Calculated properties

| Formula | Symmetry | Theory | Remark | Bulk elastic modulus [GPa] | experimental value |
|---|---|---|---|---|---|
| InAlO₃ | R3c, No. 161 | SevenNet-l3i5 (machine-learned potential) | - | 167 | - |
| Ta₂Nb₂WP₅ | R3̄m, No. 166 | PET-OMat-S (machine-learned potential) | - | 163 | - |
| Ga4AlP5 | I-4 | PET-MAD-S 1.6+D3(BJ) (machine-learned potential) | - | 82 | - |
| LuGaAl₂O₆ | R3, No. 146 | MACE-MPA-0+D3(BJ) (machine-learned potential) | - | 202 | - |
| Cd₃BeSe₃Te | P3m1, No. 156 | DFT-PBEsol | - | 53 | - |
| fcc Cu | - | PBE+D3 | - | 164 | bulk modulus 140 GPa (fcc) |
| Li₂Y | Fd3̄m, No. 227 | PET-OMat-S (machine-learned potential) | - | 22 | - |
| Au₂In₂SeS₃ | C2, No. 5 | DFT-PBEsol | - | 33 | - |
| Fe₄Co₃Ni | Im3̄m, No. 229 | MEAM (force field) | - | 211 | - |
| Hf₂ZrSn₃N₈ | P1, No. 1 | MACE-MPA-0 (machine-learned potential) | - | 75 | - |
| Pt₂Co₂SiGe₃ | Pm, No. 6 | PET-OMat-S (machine-learned potential) | - | 155 | - |
| InGaSb₂ | P3m1, No. 156 | DFT (LDA) | - | 50 | - |
| NbRuCoAg | Pmmm, No. 47 | MACE-MPA-0 (machine-learned potential) | doubtful: it relaxed to a cell whose proportions differ from the given one's by over 8% | 196 | - |
| PdCoSi₂ | Pmn2₁, No. 31 | MACE-MPA-0 (machine-learned potential) | - | 172 | - |
| B2 ScAl | - | DFT (LDA) | - | 87 | - |
| ScInN2 | R-3m | WC | - | 190 | - |